Computed values

With r²SCAN+rVV10, we obtain for C8H9N3O2 in P-1 a first-order pressure coefficient of the electronic gap of -43.3 meV/GPa, a theoretical band gap volume deformation potential of 0.58 eV, a theoretical logarithmic volume derivative of the minimum direct bandgap of 0.78 eV and a modulus of hydrostatic compression of 13.3 GPa.
With DFT (r2SCAN), we obtain for MgRh3Ga2 in P6/mmm a bare conduction-electron plasma energy E_p of 5.16 eV, a lowest bare plasma energy over all polarisations of 3.32 eV, a lowest bulk plasmon energy of 14.66 eV, a −ε_1/ε_2 at 633 nm of 0.67, a solar absorptance of an opaque sample of 34 % and a luminous transmittance of a 10 nm thick film of 30 %.
Calculations on FeBrCl2 in #74 with hybrid DFT (HSE06) yield a theoretical electronic band gap of 1.76 eV.
Calculations on Sr4Pd5ZnP6 in #71 with DFT (r2SCAN) yield a bare conduction-electron plasma energy E_p of 2.96 eV, a lowest bare plasma energy over all polarisations of 2.30 eV, a lowest bulk plasmon energy of 14.88 eV, a solar absorptance of an opaque sample of 56 %, a luminous transmittance of a 10 nm thick film of 40 % and a spectral width of the hyperbolic regime of 0.00 eV.